{"compound": "4H-silicon carbide", "space_group": "P6_3mc, no. 186", "system": "cobalt interstitial (Co(i)), 4H polytype, charge +1, spin 1, about C3v symmetry, nucleus: Co with 6 C at 2.12 to 2.29 Å and 6 Si at 2.12 to 2.53 Å, part of the defect and with the most spin", "method": "PBEsol on HSE06 geometries", "remark": "transition-metal guests' couplings missed their lab check; the orbital term is left out, and may be large", "isotropic HFC a_iso for cobalt-59 [MHz]": -112, "b(⁵⁹Co) (defined by A∥ = a + 2b) [MHz]": -2.01}
{"compound": "amorphous ternary In-Mg-O oxide, In:Mg = 5:1 by atom count", "method": "DD-PBE0", "remark": "a learned potential made the glass; not checked against measurements", "high-frequency dielectric constant": 3.94}
{"compound": "amorphous Al2O3 with 7.2 OH per nm²", "system": "reaction C2H3O2* + H2 → AcOH + H* at a full inhibitor layer of acetic acid (bound by AcOH + OH* → C2H3O2* + H2O; 5.4 per nm²), 1.11 nm² cell, gas at 10 Pa", "method": "transition-state theory on HSE06-D3(BJ)//r²SCAN+rVV10", "remark": "r2SCAN+rVV10 missed its lab check on layers' densities and losses; one patch of a glass that a learned potential made; the loss may only thin the layer; the reference surface relaxed to a lower form; the slab has a lower form", "log10 of the site-normalised net rate (s⁻¹) at 150 °C, parallel reactions not considered": -14.2, "log10 of the site-normalised net rate (s⁻¹) at 250 °C, parallel reactions not considered": -10.6, "log10 of the site-normalised net rate (s⁻¹) at 350 °C, parallel reactions not considered": -8.5, "log10 of the site-normalised net rate (s⁻¹) at 450 °C, parallel reactions not considered": -7.0}
{"compound": "sodium–nickel neutral-atom pair in isolation", "system": "lowest electronic state found, head-on collision, by centre-of-mass energy", "method": "scalar-relativistic ωB97M-V", "remark": "not checked against measurements", "r_min at 1000 eV [Å]": 0.4212, "r_min at 3000 eV [Å]": 0.2776}
{"compound": "oxygen vacancy in amorphous indium–gallium–zinc oxide (In:Ga:Zn atomic ratio 1:1:4)", "system": "mean over samples", "method": "DD-PBE0 + transition-state theory with r²SCAN prefactors", "remark": "a learned potential made the glass; not checked against measurements", "defect diffusivity at 100 °C in charge state +2, as log10(D in cm²/s)": -22.2, "defect diffusivity at 200 °C in charge state +2, as log10(D in cm²/s)": -17.7, "defect diffusivity at 300 °C in charge state +2, as log10(D in cm²/s)": -14.8, "defect diffusivity at 400 °C in charge state +2, as log10(D in cm²/s)": -12.8}
{"compound": "interstitial H at the asymmetric 52.2° grain boundary (3 -4 0)/(2 -11 10) (Σ75) in bcc Mo", "system": "site ranked 3 of 210 from the most stable by a learned potential, 0.67 solute atoms per nm²", "method": "DFT (r2SCAN)", "remark": "not checked against measurements", "E_seg relative to the most stable site in bulk Mo (negative if bound) [eV]": -0.89}
{"compound": "an interstitial O2 molecule in amorphous Ga2O3", "system": "at a site beside a void where it rests at charge 0 as a triplet O2 molecule, with O bonded to no metal, and O bonded to no metal", "method": "hybrid DFT (HSE06)", "remark": "a learned potential made the glass; not checked against measurements, and a related check on crystals missed; one site in one model", "effective U of the defect [eV]": 0.01}
{"compound": "monoclinic HfO2", "space_group": "P21/c", "system": "C on O's site, threefold O site, charge -2, no free-carrier scattering, 1e20 defects/cm³, averaged over directions", "method": "PBEsol (partly with r²SCAN force constants) + T-matrix and Boltzmann transport", "remark": "the same calculation in r2SCAN missed its lab check on dopants that give free carriers; the host's anharmonic force constants fit less well than usual", "lattice thermal conductivity at room temperature with defect scattering from the mass difference only [W/m-K]": 13.1}
{"compound": "Rh", "space_group": "Fm-3m", "system": "N trapped at a vacancy, N next to 5 Rh, including the vacancy's formation, N taken from N2 gas", "method": "DFT (r2SCAN)", "remark": "not checked against measurements", "E_sol (no ZPE) [eV]": 2.66, "E_sol (with ZPE) [eV]": 2.68}
{"compound": "calcium- and hafnium-codoped wurtzite AlN, with 16.7% and 16.7% of cation sites occupied, respectively", "system": "stress-free, one quasi-random Al32Ca8Hf8N48 cell", "method": "r²SCAN+rVV10", "longitudinal acoustic velocity along c (open circuit) [km/s]": 7.31}
{"compound": "bare Ru(0001)", "system": "Cl atom (bonded to Si) of intact adsorbed Si(nPr)Cl3, coverage 0.99 per nm²", "method": "r²SCAN ΔSCF on r²SCAN+rVV10 geometries", "remark": "its lab check passed, but had no case like this; at best metastable, as a reacted form is lower; the hole is probably overscreened in this small cell; a charge-transfer final state, so the main line may lie higher", "Cl 2p3/2 core-electron binding energy (CEBE) from EF on a scale anchored to one measured line [eV]": 200.68}
{"compound": "H-precovered AlN(000-1)", "system": "reaction In(CH3)3(g) + H* → In(CH3)2* + CH4(g) (exchange with a surface group; the molecule's C atom bonds to the surface group's H atom, and the rest of the molecule stays on the surface) at a surface N atom, H on three top atoms in four, 1.00 nm² cell", "method": "r²SCAN+rVV10", "remark": "not checked against measurements", "precursor-state adsorption energy before reaction (negative = bound) [eV]": -1.76, "E_rxn (separated products vs. separated reactants) [eV]": -1.33, "E(adsorbed products) − E(separated reactants), before desorption [eV]": -1.53, "desorption energy of the gaseous product [eV]": 0.20}
{"compound": "gaseous SeH", "system": "name: selenium monohydride", "method": "ωB97X-D3(BJ)", "stockholder (Hirshfeld) charge on Se [e]": -0.04, "stockholder (Hirshfeld) charge on H [e]": 0.04, "Hirshfeld spin density on Se": 0.98, "Hirshfeld spin density on H": 0.02}
{"compound": "OH⁻-induced B–F cleavage of the [BF3-F]⁻ anion in water", "system": "3 further explicit waters, etchant at 1 mol/L, direct path with no adduct", "method": "ωB97M-V/C-PCM//B3LYP-D4", "remark": "this method missed its lab check; the change with temperature is unreliable; continuum solvation is poor at so high a charge", "log10 of the Eyring rate constant per bond (s⁻¹) at 80 °C and 1 M etchant": -17.8}
{"compound": "clean RuAl(110) surface", "system": "Cl atom (in Cl3Hf; bonded to Hf; Cl-Hf 2.38 Å) of reacted HfCl4 (split into Cl3Hf (on Al and Ru) and Cl (on Al and Ru)), coverage 1.00 per nm²", "method": "PBEsol ΔSCF on r²SCAN+rVV10 geometries", "remark": "its lab check passed, but had no case like this; other products may be lower", "Cl 2p3/2 core-electron binding energy (CEBE) from EF on a scale anchored to one measured line [eV]": 198.67}
{"compound": "ZnO (zinc oxide)", "system": "substitutional nitrogen impurity at the oxygen site (N(O)), charge +1, spin 1, about C1 symmetry, nucleus: Zn with 3 O at 1.93 to 1.96 Å and 1 N at 2.01 Å, 2.01 Å from the atom with the most spin, mean of 2 alike", "method": "DD-PBE0 on HSE06 geometries", "remark": "this charge is never the stable one", "Voronoi spin population of the atom [electrons]": 0.033}
{"compound": "Si(100)-(2×1), with one H on each dimer atom", "system": "reaction SiH3(NSi2H6) → SiH3* + NSi2H6* (opening one of the surface's Si-Si bonds), 1.18 nm² cell", "method": "rev-vdW-DF2//r²SCAN+rVV10", "remark": "r2SCAN+rVV10 missed its lab check on barriers", "ETS − EIS, with the adsorbed state as initial state (IS) [eV]": 1.77, "ΔE‡ relative to the separated reactants [eV]": 1.33}
{"compound": "zinc-blende Si0.5Ge0.5", "system": "hydrogen interstitial adjacent to a silicon vacancy (H(i)–V(Si)), an ordered alloy, charge 0, spin 1/2, about Cs symmetry, nucleus: Si with 4 Ge at 2.40 to 2.41 Å, 6.08 Å from the atom with the most spin, mean of 2 alike", "method": "DD-PBE0 on HSE06 geometries", "remark": "the isotropic part lacks core polarization", "isotropic hyperfine interaction with the ²⁹Si nucleus [MHz]": -12.1, "anisotropic ²⁹Si hyperfine constant b (A∥ = a + 2b) [MHz]": -2.46}
{"compound": "β-silicon nitride", "system": "hydrogen interstitial adjacent to a substitutional germanium impurity at the silicon site (H(i)–Ge(Si)), charge +1, atom: Si with 4 N at 1.70 to 1.81 Å, 2.2 Å from the defect", "method": "HSE06 ΔSCF on r²SCAN geometries", "remark": "such values missed their lab check; the frozen core may make Si's shifts 10 to 20% too large", "Si 2p core-level shift relative to the perfect crystal [eV]": 0.90}
{"compound": "the reaction CN* → C* + N* on Hf/N-terminated HfN(100)", "method": "harmonic transition-state theory on rev-vdW-DF2", "remark": "this method missed its lab check on barriers; the program warned about an electronic state; a much lower path may exist", "log10 of the rate constant of the forward reaction in s⁻¹ at 200 °C": -23.3, "log10 of the rate constant of the forward reaction in s⁻¹ at 300 °C": -17.2, "log10 of the rate constant of the forward reaction in s⁻¹ at 400 °C": -12.8, "log10 of the reverse reaction rate per site in s⁻¹ at unit coverages and 300 °C": 5.1}
{"compound": "(110)-oriented germanium with hydrogen surface termination outside the reaction site", "system": "band of the Ge-H stretch of GeH bonded to three Ge (one mode per cell) at the reacting site before the step GeH4(g) → GeH3* + H* (at two bonded surface atoms (bare Ge and bare Ge)), 1.4 nm² cell", "method": "rev-vdW-DF2", "remark": "not checked against measurements", "IR band intensity per simulation cell (electric field along the surface normal) [km/mol]": 14}
{"compound": "rutile TiO2 with 2 Al for Ti and 1 O vacancy in 8 formula units", "system": "lowest arrangement found, (110) film strained 50% of the way to the lattice of SnO2, space group P1", "method": "r²SCAN+rVV10", "remark": "not checked against measurements", "effective coordination number of Ti": 5, "maximum atomic displacement of Ti relative to its ideal position [Å]": 0.42, "maximum atomic displacement of O relative to its ideal position [Å]": 0.30}
{"compound": "OH-covered a-SiO2 with 4.1 OH nm⁻²", "system": "reaction O-H* + O-InMe2* → (O)2InMe* + CH4 (later ligand exchange; following O-H* + InMe3 → O-InMe2* + CH4; the grafted In is bonded to one O of the surface), 1.45 nm² cell", "method": "RPBE//r²SCAN+rVV10", "remark": "r2SCAN+rVV10 missed its lab check on barriers; one patch of a glass that a learned potential made", "activation barrier [eV]": 1.07, "ΔE‡_rev (adsorbed products) [eV]": 1.15}
{"compound": "amorphous In-Ga-Zn oxide (In:Ga:Zn = 4:2:3)", "system": "O atom (bonded to 1 In and 2 Ga at 1.84 to 2.12 Å), defect-free, quenched sample 5", "method": "HSE06 on r²SCAN geometries", "remark": "such values missed their lab check; a learned potential made the glass", "C_Q(¹⁷O) [MHz]": 5.58}
{"compound": "amorphous InGaZnO4 (a-InGaZnO4)", "system": "O atom (of a hydroxyl; neighbours Ga at 1.87 Å (which has 4 O), In at 2.21 Å (6 O); H at 0.991 Å; 0.99 Å from the defect) at interstitial H (charge +1; as a hydroxyl; nearest metals Ga at 2.4 Å, Ga at 2.5 Å, In at 2.5 Å, In at 2.6 Å and Zn at 3.3 Å)", "method": "HSE06 ΔSCF on r²SCAN geometries", "remark": "a learned potential made the glass; without the cell's charged background, about 0.2 eV higher per unit of positive charge", "ΔEB(O 1s) with respect to the pristine-film O average [eV]": 1.49}
{"compound": "4-layer stack of GaS in AbbA BccB CaaC AbbA stacking", "system": "sites lettered from the bottom, anions in capitals", "method": "optB86b-vdW", "remark": "not checked against measurements", "a (constrained to the monolayer lattice constant aML) [Å]": 3.592, "interlayer binding energy per interface [meV Å⁻²]": 19.26, "electrostatic potential difference (vacuum above minus vacuum below) [mV]": -48.0, "2D electric polarization along the upward surface normal [pC/m]": -0.425}
{"compound": "near-interface oxygen vacancy in a-ZrO2/a-SiO2", "system": "0.3 Å into the amorphous ZrO2 from interface 1, at a site bonded to 1 Si + 1 Zr", "method": "hybrid DFT (HSE06)", "remark": "one site in one model; a lower structure may be missing; this method missed its lab check; includes rebonding", "ΔQ between the relaxed geometries of charge states +2 and 0 [amu^½ Å]": 13.4}
{"compound": "dissociative electron attachment to gas-phase SiH(OH) yielding Si(OH)⁻ + H", "method": "B2GP-PLYP-D3(BJ)//ωB97X-D3(BJ)", "remark": "not checked against measurements", "Eth (thermochemical, 0 K) [eV]": 2.71}
{"compound": "amorphous InGaZnO_x (In/Ga/Zn molar ratio 3/1/2)", "system": "O atom (bonded to 3 In and 1 Ga; 3.26 Å from the defect) at interstitial H (charge -1; as a hydroxyl; nearest metals In at 2.6 Å, In at 2.7 Å, In at 3.0 Å, In at 3.0 Å and In at 3.1 Å)", "method": "LAK on r²SCAN geometries", "remark": "such values missed their lab check; a learned potential made the glass; the structure isn't a minimum in HSE06; it may ionize in a larger cell; metals trap two of the electrons, and in HSE06 such forms are almost never as stable as charge +1; includes a lasting rearrangement of the glass", "C_Q(¹⁷O) [MHz]": 3.21}
{"compound": "self-trapped holes (a peroxide at charge +2) in amorphous In-Ga-Zn oxide (In:Ga:Zn = 2:1:3)", "system": "on atoms within a few Å of an O site at the top of the valence band, originally bonded to Zn at 2.00 Å, Zn at 2.00 Å, Zn at 2.05 Å, In at 2.14 Å", "method": "HSE06 (relaxed in HSE06)", "remark": "a learned potential made the glass; not checked against measurements, and a related check on crystals missed; one site in one model", "(2+/0) transition level below the conduction band [eV]": 1.43, "(2+/1+) double donor level below the conduction band [eV]": 1.14, "donor ionization energy (1+/0) [eV]": 1.72, "(2+/0) transition level above the valence band [eV]": 0.86, "(2+/1+) double donor level above the valence band [eV]": 1.15, "(1+/0) donor level above the valence band [eV]": 0.57}
{"compound": "gaseous PCl2(NEtMe)", "system": "name: dichloro(ethylmethylamino)phosphine", "method": "PBE0-D3(BJ)//ωB97X-D3(BJ)", "remark": "not checked against measurements", "IP_vert [eV]": 9.06, "adiabatic electron affinity EA_ad [eV]": 0.84, "first VDE of the corresponding monoanion [eV]": 3.07}
{"compound": "gas-phase dissociative electron attachment e⁻ + MgEtCl → MgCl⁻ + C2H5", "method": "B2GP-PLYP-D3(BJ)//ωB97X-D3(BJ)", "remark": "not checked against measurements", "Eth (thermochemical, 0 K) [eV]": 0.85}